First-principles data

With r²SCAN+rVV10, we obtain for Ti-doped orthorhombic Pbcn HfO₂ with 6.25% of cation sites doped (clamped to the polar phase's (111) plane at +2% biaxial strain, in its own lowest orientation, one quasi-random Hf30Ti2O64 cell) an effective coordination number of Ti of 5.5, a mean bond length of Ti of 1.958 Å, an effective coordination number of Hf of 5.8, a mean bond length of Hf of 2.085 Å, an effective coordination number of O of 2.9 and a mean bond length of O of 2.075 Å.
With r²SCAN+rVV10, we obtain for one Sr atom on unsupported monolayer h-BN with one missing N atom (where it lands from below) (remark: this method missed its lab check) a height above the sheet's mid-plane of -2.48 Å.
With RPBE//rev-vdW-DF2, we obtain for the reaction CoCp(CO)* → Co(Cp)* + CO* on Al/Co-terminated CoAl(110) (remark: the top lies below the separated reactants or products) an activation barrier from the adsorbed reactant of -0.06 eV.
With binary-encounter-Bethe (BEB) theory on Hartree-Fock orbitals with an ωB97M-V threshold, we obtain for gaseous W(CO)4(OH2) (name: aquatetracarbonyltungsten) (remark: not checked against measurements; Hartree-Fock's electronic state may differ from DFT's) a peak total electron-impact ionization cross section of 18.9 Å² and an electron energy at the peak of the ionization cross section of 84 eV.
With r2SCAN meta-GGA, we obtain for an O atom (neighbours Ga at 1.79 Å (which has 4 O), Zn at 1.89 Å (4 O), Zn at 1.92 Å (3 O); 2.54 Å from the defect) at interstitial H (charge -1; as H on metal; nearest metals Zn at 1.7 Å, Zn at 1.7 Å, Ga at 2.6 Å, Zn at 2.7 Å and Ga at 3.0 Å) in amorphous In-Ga-Zn oxide (In:Ga:Zn = 1:3:6) (remark: such values missed their lab check; a learned potential made the glass; usually not the lowest form at this charge) a quadrupole coupling C_Q of ¹⁷O of 3.76 MHz and a field-gradient asymmetry η of 0.70.
Calculations on Cl₂ at bare θ-TaN(0001) with Ta termination (coverage 1.12 per nm², reacted: split into 2 × Cl (on Ta), 1 Cl-Cl bond opened) with RPBE (remark: the surface is metastable, as it has a lower form) yield a shortest bond from adsorbate Cl to surface Ta of 2.50 Å.
Calculations on an O atom (neighbours Ga at 1.87 Å (which has 4 O), Ga at 1.88 Å (5 O), Ga at 2.02 Å (5 O); 2.95 Å from the defect) at an O vacancy holding one H (charge 0; as H on metal; the missing O was bonded to 3 Ga; nearest metals Ga at 1.9 Å, Ga at 2.0 Å, Ga at 3.0 Å, Ga at 3.0 Å and Ga at 3.0 Å) in amorphous Ga₂O₃ with r2SCAN meta-GGA (remark: a learned potential made the glass; this form is never the stable one in HSE06) yield a net s spin on the atom (in its PAW sphere) of 0.006 electrons and a net p spin on the atom (in its PAW sphere) of 0.057 electrons.
With r²SCAN+rVV10, we obtain for single Ti atom on freestanding 1T-HfS₂ monolayer with one S vacancy in the top S layer (where it lands from below) a Bader charge of Ti of 1.03 e, a Hirshfeld moment of Ti of 0.00 μB, a net spin moment of 0 μB, a shortest Ti-S distance of 2.31 Å and a shortest Ti-Hf distance of 2.92 Å.